Computed values

When SrLaIr₂Ge₄ [Amm2, #38] is calculated with HSE06 (remark: doubtful: it includes the strain energy of another functional's geometry), the E_f is -0.79 eV per atom.
We ran r2SCAN on CaSn₂Ge₂O₉ [C2, #5] and found that its E_f is -1.96 eV per atom.
When Ac₄SiGeI₄ [P2/m, #10] is calculated with rev-vdW-DF2, the E_f is -1.40 eV per atom.
When TiPt₃S₃Te₅ [Cm, #8] is calculated with r2SCAN+D3(BJ), the E_f is -0.57 eV per atom.
We ran r2SCAN+D3(BJ)-ATM on Sc₃In₂Te₆ [C2/m, #12] (remark: doubtful: it includes the strain energy of another functional's geometry) and found that its E_f is -1.08 eV per atom.
We ran r2SCAN+rVV10 on MgTiPdIn [P4mm, #99] and found that its E_f is -0.41 eV per atom.
When germania [Pnma, #62] is calculated with PBEsol+D3 (remark: doubtful: it includes the strain energy of another functional's geometry), the E_f is -1.54 eV per atom. When GeO2 (phase not stated) is measured, the formation enthalpy is -551 kJ/mol (298 K).
When TiVMo₂N₄ [P6̄m2, #187] is calculated with r2SCAN+SOC, the E_f is -1.00 eV per atom.
We ran PET-OMat-S+D3(BJ) (machine-learned potential) on Bi₂In₂Ga₂Se₉ [C2/m, #12] and found that its E_f is -0.43 eV per atom.
When FeZn [P4/mmm, #123] is calculated with PET-OMat-S (machine-learned potential), the E_f is 0.00 eV per atom.
When Li₂AlGaTe₄ [I4̄, #82] is calculated with r2SCAN+D3(BJ) (remark: doubtful: it includes the strain energy of another functional's geometry), the E_f is -0.78 eV per atom.
When MgPd₂ [Pnma, #62] is calculated with PET-OMat-S (machine-learned potential), the E_f is -0.60 eV per atom.
When In₂Al₅GaSb₂As₆ [Fmm2, #42] is calculated with PET-OMat-S (machine-learned potential), the E_f is -0.30 eV per atom.
We ran PBEsol on Rb₂TeCl₂Br₄ [I4/m, #87] and found that its E_f is -1.25 eV per atom.
We ran PBEsol on CdSn5Te5S [Cm] and found that its E_f is -0.30 eV per atom.
We ran MACE-MPA-0 (machine-learned potential) on Sr₂RhCoSi₂ [P4̄m2, #115] and found that its E_f is -0.61 eV per atom.